When AlPS4 (aluminium thiophosphate) (I222) (+2.4% biaxial strain in (001), no Poisson relaxation) is calculated with rev-vdW-DF2, the frequency of the lowest Γ-point optical mode (negative values denote imaginary frequencies) is 68.69 1/cm. When wurtzite CuCl (P63mc) (+0.5% biaxial strain in the (0001) plane) is calculated with DFT (PBE), the frequency of the lowest Γ-point optical mode (negative values denote imaginary frequencies) is 34.71 1/cm. When BaAl4 (I4/mmm) (at 6 GPa) is calculated with DFT (PBEsol), the frequency of the lowest Γ-point optical mode (negative values denote imaginary frequencies) is 92.72 1/cm. We ran GFN1-xTB (tight binding) on wurtzite gallium mononitride (biaxial ε_∥ = +0.75%, (0001) plane) and found that its frequency of the lowest Γ-point optical mode (negative values denote imaginary frequencies) is 96.56 1/cm. When InGaAlAs3 (Pmm2) is calculated with PET-OMat-S (machine-learned potential), the frequency of the lowest Γ-point optical mode (negative values denote imaginary frequencies) is 41.40 1/cm. We ran GFN1-xTB (tight binding) on wurtzite SiGe (biaxial ε_∥ = +1.2%, (11-20) plane) and found that its frequency of the lowest Γ-point optical mode (negative values denote imaginary frequencies) is 64.70 1/cm. We ran GFN1-xTB (tight binding) on bct carbon (I4/mmm) and found that its frequency of the lowest Γ-point optical mode (negative values denote imaginary frequencies) is 758.3 1/cm. We ran DFT (PBE) on Ca2GaSbO6 (P4/mmm) and found that its frequency of the lowest Γ-point optical mode (negative values denote imaginary frequencies) is -69.35 1/cm. When CoPt2Ni (R-3m) is calculated with EAM (force field), the frequency of the lowest Γ-point optical mode (negative values denote imaginary frequencies) is 53.57 1/cm. We ran PBE+D3(BJ) on Sc2H3Br3 (R32) and found that its frequency of the lowest Γ-point optical mode (negative values denote imaginary frequencies) is 101.5 1/cm, its average high-frequency dielectric constant is 6.432, its directionally averaged long-wavelength refractive index is 2.536 and its double refraction (n_e − n_o) is -0.016. When Pt3Cd3Sn2 (Pm) is calculated with PET-OMAD-S (machine-learned potential), the frequency of the lowest Γ-point optical mode (negative values denote imaginary frequencies) is 53.38 1/cm. We ran MACE-MPA-0 (machine-learned potential) on Cu2AlGaO4 (P-3m1) and found that its frequency of the lowest Γ-point optical mode (negative values denote imaginary frequencies) is 62.43 1/cm.